Calculated properties

When the gas-phase reaction Hf(OMe)3(OEt) → Hf(OMe)3 + OEt is calculated with a collision-limit estimate on CCSD(T)//PBE0-D3(BJ) (remark: not checked against measurements), the upper-limit estimate of log10(k∞ / s⁻¹) at T = 200 °C is -35.1, the upper-limit estimate of log10(k∞ / s⁻¹) at T = 300 °C is -25.4 and the upper-limit estimate of log10(k∞ / s⁻¹) at T = 400 °C is -18.5.

When the gas-phase reaction In(thd)3 → In(thd)2 + thd (thd: 2,2,6,6-tetramethyl-3,5-heptanedionato) is calculated with a collision-limit estimate on PBE0-D3(BJ) (remark: not checked against measurements), the upper-limit estimate of log10(k∞ / s⁻¹) at T = 400 °C is -6.3.

When the gas-phase reaction AlMe2(SiCl3) → AlMe2 + SiCl3 is calculated with a collision-limit estimate on PBE0-D3(BJ) (remark: not checked against measurements), the upper-limit estimate of log10(k∞ / s⁻¹) at T = 200 °C is -14.3, the upper-limit estimate of log10(k∞ / s⁻¹) at T = 300 °C is -8.5 and the upper-limit estimate of log10(k∞ / s⁻¹) at T = 400 °C is -4.5.

We ran a collision-limit estimate on r2SCAN-D4//PBE0-D3(BJ) on the gas-phase reaction SnCp2 → SnCp + Cp (remark: not checked against measurements) and found that its upper-limit estimate of log10(k∞ / s⁻¹) at T = 200 °C is -8.9, its upper-limit estimate of log10(k∞ / s⁻¹) at T = 300 °C is -3.9 and its upper-limit estimate of log10(k∞ / s⁻¹) at T = 400 °C is -0.4.

We ran a collision-limit estimate on CCSD(T)//PBE0-D3(BJ) on the gas-phase reaction [ZnHMe]2 → 2 ZnHMe (remark: not checked against measurements) and found that its upper-limit estimate of log10(k∞ / s⁻¹) at T = 200 °C is 11.2, its upper-limit estimate of log10(k∞ / s⁻¹) at T = 300 °C is 12.2 and its upper-limit estimate of log10(k∞ / s⁻¹) at T = 400 °C is 12.8.

We ran a collision-limit estimate on ωB97M-V//PBE0-D3(BJ) on the gas-phase reaction AlMeCl2(py) → AlMeCl2 + pyridine (py: pyridine) (remark: not checked against measurements) and found that its upper-limit estimate of log10(k∞ / s⁻¹) at T = 200 °C is 2.9, its upper-limit estimate of log10(k∞ / s⁻¹) at T = 300 °C is 5.7 and its upper-limit estimate of log10(k∞ / s⁻¹) at T = 400 °C is 7.7.

When the gas-phase reaction [GaH2Me]2 → 2 GaH2Me is calculated with a collision-limit estimate on r2SCAN-D4//PBE0-D3(BJ) (remark: not checked against measurements), the upper-limit estimate of log10(k∞ / s⁻¹) at T = 200 °C is 6.0, the upper-limit estimate of log10(k∞ / s⁻¹) at T = 300 °C is 8.2 and the upper-limit estimate of log10(k∞ / s⁻¹) at T = 400 °C is 9.7.

When the gas-phase reaction Cu(acac)(PH3) → Cu(acac) + PH3 (acac: acetylacetonato) is calculated with a collision-limit estimate on PBE0-D3(BJ) (remark: not checked against measurements), the upper-limit estimate of log10(k∞ / s⁻¹) at T = 200 °C is 1.8, the upper-limit estimate of log10(k∞ / s⁻¹) at T = 300 °C is 4.5 and the upper-limit estimate of log10(k∞ / s⁻¹) at T = 400 °C is 6.4.